At the HISS level, tetragonal FeGa2MnNi4 (P4/mmm) (ε_[001] = +2%, uniaxial) (remark: doubtful: it relaxed to a cell whose proportions differ from the given one's by over 8%) shows a theoretical bandgap of 0.00 eV.

According to HSE06+D3, monoclinic C14H10Br2 (P21/c) (P = 0.5 GPa) has a theoretical bandgap of 4.58 eV.

According to GAM, tetragonal CuPSiTi (P4/nmm) (at the lattice parameters of ZrCuSiP) has a theoretical bandgap of 0.00 eV.

According to DFT (r2SCAN), trigonal C6Hf3Si2W (P3m1) has a theoretical bandgap of 0.00 eV.

At the PBEsol+DMFT level, trigonal Ag4CoCu5 (P3m1) shows a theoretical bandgap of 0.00 eV.

At the optB86b-vdW level, CaCu2O3 (Pmmn) (+1% biaxial strain in the (001) plane) shows a theoretical bandgap of 0.00 eV.

According to hybrid DFT (HSE06), cubic CoIn2 (Fm-3m) has a theoretical bandgap of 0.00 eV.

At the DFT (PBEsol) level, orthorhombic Sc4Se3Sn (Cmmm) (at the lattice parameters of Sc4GeSe3) shows a theoretical bandgap of 0.00 eV.

According to DFT (PBEsol), orthorhombic GaIn2N4Sc (Cmmm) has a theoretical bandgap of 0.83 eV.

According to DFT (PBEsol), trigonal C5Nb2Si2Zr (P3m1) (P3m1 atomic arrangement with 40% mixed pairs) has a theoretical bandgap of 0.00 eV.

At the LC-ωPBE level, monoclinic C8H28F10N4O2Ti2 (P21/c) (P = 2.5 GPa) (remark: not the ground state) shows a theoretical bandgap of 8.87 eV.

According to hybrid DFT (HSE06), BaLuCuCoO5 (P4mm) (remark: doubtful: the run may have ended in a false, metastable or unconverged electronic or spin state) has a theoretical bandgap of 0.00 eV.

According to M06-SX, orthorhombic CH4N2Te (P21212) (P = 0.5 GPa) has a theoretical bandgap of 3.06 eV.

According to ωB97X, monoclinic Ag2BeS4Si (C2) (C2 ordering) has a theoretical bandgap of 7.32 eV.

According to HISS+SOC, WCo3Si5 (I-4m2) (+0.8% biaxial strain in the (001) plane) has a theoretical bandgap of 0.00 eV.

At the optB88-vdW level, orthorhombic C6H11AuCl2S3 (P212121) (ε_[001] = +2%, uniaxial) shows a theoretical bandgap of 3.00 eV.